First-principles data

With r2SCAN, we obtain for Cu2MgSnSe4 (No. 82) a band centre from the valence band top (filled shells, Se 4p) of -3.52 eV.